First-principles data

At the r2SCAN+rVV10 level, the YB12(110) (Fm-3m)/InNbO4(110) (P2/c) interface (remark: this method failed a lab check: work of separation) shows a work of separation of 2.43 J/m2.
According to dielectric-dependent PBE0, the interface between a-Zr0.6Hf0.4O1.22N0.52 and 4H-SiC (remark: a learned potential made the glass) has a theoretical insulator bandgap Eg of 3.941 eV.
According to r2SCAN with HSE06 band edges, a CrSi/GaSb(001) stack (remark: this method failed a lab check: a barrier's change between two contacts on one III–V crystal; this method failed a lab check: a barrier's change between two nitrides or other such compounds on Si or Ge) has an n-type Schottky barrier of 0.23 eV and a p-type Schottky barrier of 0.31 eV.
According to r2SCAN+rVV10 with HSE06 band edges, P63/mmc Pm(0001) on Fm-3m CaF2(111) (remark: this method failed a lab check: a barrier's change between two metals on one substrate; 4f levels left out) has an n-type Schottky barrier of 1.68 eV and a p-type Schottky barrier of 7.81 eV.
At the r2SCAN+rVV10 level, the YbHg(110) (Pm-3m)/Y2MoO6(100) (C2/c) interface shows a smallest cross-interface atomic separation of 2.19 Å and an interface dipole (ID) of -0.65 eV.
At the r2SCAN+rVV10 with HSE06 band edges level, Pa(110) (I4/mmm)/MgO2H2(0001) (P-3m1) (remark: this method failed a lab check: a barrier's change between two metals on one substrate) shows an n-type Schottky barrier of 3.00 eV and a p-type Schottky barrier of 3.54 eV.
At the r2SCAN+rVV10 level, the SrTiO3(100) (Pm-3m)/RuP2(101) (Pnnm) interface shows a work of separation of 1.42 J/m2, a smallest cross-interface atomic separation of 1.67 Å and an interface dipole (ID) of -0.80 eV.
At the HSE06 + spin-orbit coupling level, the In0.8125Ga0.1875As0.375P0.625/In0.375Ga0.625As0.375P0.625 heterojunction, pseudomorphic on InP(110) shows a conduction band discontinuity ΔEc (positive if higher in the second layer) of -0.025 eV, a valence band discontinuity ΔEv (positive if higher in the first layer) of -0.129 eV, a theoretical energy gap of the first layer of 1.047 eV and a theoretical energy gap of the second layer of 0.893 eV.
According to r2SCAN+rVV10, the HfN(100) (Fm-3m)/GaAs(110) (F-43m) interface has a smallest cross-interface atomic separation of 2.64 Å and an interface dipole (ID) of -2.88 eV.
At the dielectric-dependent PBE0 level, the interface between a-Ta0.6La0.4O1.8N0.2 and Si (remark: a learned potential made the glass; this method failed its lab check) shows a theoretical insulator bandgap Eg of 5.011 eV.
At the r2SCAN+rVV10 level, the Na2HgO2(110) (I4/mmm)/InGaAs2(100) (P-4m2) [zincblende (110)] interface shows a work of separation of 0.49 J/m2, a smallest cross-interface atomic separation of 2.18 Å and an interface dipole (ID) of -1.48 eV.
At the r2SCAN+rVV10 with HSE06 band edges level, Mo(111) (Im-3m)/WSe2(0001) (P6_3/mmc) (remark: this method failed a lab check: a barrier's change between two metals on one substrate) shows an n-type Schottky barrier of 0.51 eV and a p-type Schottky barrier of 0.90 eV.
According to r2SCAN, a HfSi/c-BN(110) stack has an energy per unit interface area of 2.47 J/m2.
At the a dielectric-dependent hybrid + spin-orbit coupling level, the KTaO3/CaSnO3 heterojunction, pseudomorphic on SrTiO3(001) (remark: this method failed a lab check: barrier for electrons) shows a conduction band discontinuity ΔEc (positive if higher in the second layer) of 0.809 eV.
According to r2SCAN+rVV10, Pd(001) on an In2O3(110) (bixbyite type) substrate (remark: this method failed a lab check: a work of adhesion's change between two substrates) has a work of separation of 1.73 J/m2, a work of adhesion (capped at twice the metal surface energy) of 1.73 J/m2 and an equilibrium contact angle of 100 degrees.
At the r2SCAN level, the interface between a-SiO1.22N0.52 and 1L WS2 (remark: a learned potential made the glass; this method failed its lab check) shows an insulator mass density ρ of 2.412 g/cc and an insulator's high-frequency relative permittivity ε∞ of 2.592.